Q: What does DD-PBE0 give for an interstitial H2 molecule in amorphous In-Ga-Zn oxide (In:Ga:Zn = 4:2:3) (mean over sites beside voids) (remark: a learned potential made the glass; not checked against measurements)?
A: The lowest single-hop barrier (charge 0, from H2 to one H on metal and a hydroxyl) is 0.47 eV and the lowest single-hop barrier (charge 0, H2 moves to another place) is 1.47 eV.

Q: What does DD-PBE0 give for hydrogen interstitial defect in a-In-Zn-O, In/Zn = 2/1 (mean of the values at the individual sites) (remark: a learned potential made the glass; not checked against measurements)?
A: The lowest single-hop barrier (charge +1, the proton moves to another O) is 0.75 eV.

Q: What does HSE06 give for O vacancy in amorphous Ga–Zn–O with a cation ratio Ga:Zn of 1:1 (average over 5 sites, each O site surrounded by 1 Ga + 3 Zn) (remark: a learned potential made the glass; not checked against measurements)?
A: The lowest single-hop barrier (charge +2, the vacancy moves) is 0.83 eV.

Task: estimate the DD-PBE0 result for a-Ga$_2$O$_3$:H_i (mean of the values at the individual sites) (remark: a learned potential made the glass; not checked against measurements).
Answer: lowest single-hop barrier (charge +1, the proton moves to another O) 0.70 eV and lowest single-hop barrier (charge -1, from H on metal to a hydroxyl) 1.46 eV

Task: estimate the HSE06 (relaxed in HSE06) result for interstitial H$_2$ in a-InGaZnO$_4$ (average over sites adjacent to voids) (remark: a learned potential made the glass; not checked against measurements).
Answer: lowest single-hop barrier (charge 0, from H2 to one H on metal and a hydroxyl) 0.50 eV and lowest single-hop barrier (charge 0, H2 moves to another place) 0.95 eV

Q: What does HSE06 give for hydrogen interstitial defect in amorphous In-Ga-Zn oxide of metal composition In:Ga:Zn = 1:3:2 (averaged over 5 sites with the hydroxyl O coordinated by 1 In and 2 Zn) (remark: a learned potential made the glass; not checked against measurements)?
A: The lowest single-hop barrier (charge +1, the proton moves to another O) is 0.77 eV.

Task: estimate the DD-PBE0 result for missing oxygen atom in amorphous In-Ga-Zn oxide with In, Ga and Zn in the atomic ratio 10:1:1 (mean of the values at the individual sites) (remark: a learned potential made the glass; not checked against measurements; only 11 of 28 sites gave a value; in r2SCAN it would probably ionise first at most sites; a larger cell would probably lower r2SCAN's barrier at most sites).
Answer: lowest single-hop barrier (charge 0, the vacancy moves) 2.00 eV

Q: What does HISS give for interstitial H in amorphous In-Ga-Zn oxide (In:Ga:Zn = 2:1:2) (mean over sites) (remark: a learned potential made the glass; not checked against measurements)?
A: The lowest single-hop barrier (charge +1, the proton moves to another O) is 0.91 eV.

Q: What does HSE06 give for missing oxygen atom in amorphous In-Ga-Zn oxide with In, Ga and Zn in the atomic ratio 1:1:2 (average over 3 sites, each O site surrounded by 1 Ga + 2 Zn) (remark: a learned potential made the glass; not checked against measurements)?
A: The lowest single-hop barrier (charge +2, the vacancy moves) is 0.84 eV.

Task: estimate the r2SCAN result for missing oxygen atom in amorphous In-Ga-Zn oxide with In, Ga and Zn in the atomic ratio 2:1:1 (mean of the values at the individual sites) (remark: a learned potential made the glass; not checked against measurements).
Answer: lowest single-hop barrier (charge +2, the vacancy moves) 0.61 eV

Q: What does HSE06 give for an interstitial H$_2$ molecule in amorphous In-Ga-Zn oxide (In:Ga:Zn = 2:1:3) (average over sites adjacent to voids) (remark: a learned potential made the glass; not checked against measurements)?
A: The lowest single-hop barrier (charge 0, from H2 to one H on metal and a hydroxyl) is 0.50 eV and the lowest single-hop barrier (charge 0, H2 moves to another place) is 1.03 eV.

Q: What does HSE06 give for interstitial H in amorphous In-Ga-Zn oxide (In:Ga:Zn = 1:3:6) (mean over 13 sites with 2 Zn around the site) (remark: a learned potential made the glass; not checked against measurements; in r2SCAN it would probably ionise first at some sites)?
A: The lowest single-hop barrier (charge -1, H moves among the metals) is 0.75 eV.

Task: estimate the HSE06 (relaxed in HSE06) result for an interstitial H2 molecule in amorphous In-Ga-Zn oxide (In:Ga:Zn = 1:2:1) (mean over sites beside voids) (remark: a learned potential made the glass; not checked against measurements).
Answer: lowest single-hop barrier (charge 0, from H2 to one H on metal and a hydroxyl) 0.55 eV and lowest single-hop barrier (charge 0, H2 moves to another place) 0.95 eV

Q: What does HSE06 give for H_O in a-InZnO (In:Zn = 1:1) (local coordination 4 In, mean of 3 sites) (remark: a learned potential made the glass; not checked against measurements; in r2SCAN it would probably ionise first at some sites)?
A: The lowest single-hop barrier (charge +1, from H on metal to a hydroxyl) is 1.40 eV.

Task: estimate the HSE06 result for H_O in a-InGaO (In:Ga = 2:1) (N = 7 sites, environment 2 In + 1 Ga, mean) (remark: a learned potential made the glass; not checked against measurements; in r2SCAN it would probably ionise first at some sites).
Answer: lowest single-hop barrier (charge +1, H moves among the metals) 1.95 eV

Q: What does HISS give for hydrogen interstitial defect in amorphous In-Ga-Zn oxide of metal composition In:Ga:Zn = 2:2:1 (mean of the values at the individual sites) (remark: a learned potential made the glass; not checked against measurements)?
A: The lowest single-hop barrier (charge +1, the proton moves to another O) is 0.74 eV.